Formula  System  Functional  Remark  Added area-specific resistance vs. the undoped boundary [fΩ m²]  RA product [fΩ m²]  Mean electron reflectance [%]  Areal Landauer conductance [×10¹⁵ S/m²]
Ti at the (10-13)[1-210] symmetric tilt grain boundary in hcp Ru  dopant on Ru site, 4.5 dopant atoms/nm²  LAK + Landauer transport  the same calculation in r2SCAN missed its lab check on pure metals' clean boundaries; may not be converged  0.188  0.507  47.2  0.9315
H at the Σ5 (210)[001] symmetric tilt grain boundary in fcc Cu  interstitial, 1.17 solute atoms/nm²  LAK + Landauer transport  the same calculation in r2SCAN missed its lab check on pure metals' clean boundaries  0.026  0.172  16.6  0.9633
Cl segregated to the Σ17 (530)[001] symmetrical tilt grain boundary in body-centered cubic Mo  dopant on Mo site, 3.46 dopant atoms/nm²  LAK + Landauer transport  the same calculation in r2SCAN missed its lab check on pure metals' clean boundaries; the solute changed the boundary's structure; may not be converged  0.452  1.39  61.6  0.4438
Si substituting for Ti at the (113) twin boundary in C54 TiSi2  1.4 solute atoms per nm², with a the shortest axis and c the longest  r²SCAN + Landauer transport  this method missed its lab check on pure metals' clean boundaries; may not be converged  0.35  2.02  54.9  0.2713
Mo-on-Al substitutional defect at a CsCl-type NiAl Σ5 (310)[001] symmetric tilt CSL boundary  solute coverage 1.29 atoms/nm²  LAK + Landauer transport  the same calculation in r2SCAN missed its lab check on pure metals' clean boundaries; may not be converged  0.245  0.840  45.6  0.5430
N at the Σ9 (221)[1-10] symmetric tilt grain boundary in fcc Rh  interstitial, 2.31 solute atoms per nm²  r²SCAN + Landauer transport  this method missed its lab check on pure metals' clean boundaries; may not be converged  0.066  0.470  51.4  1.095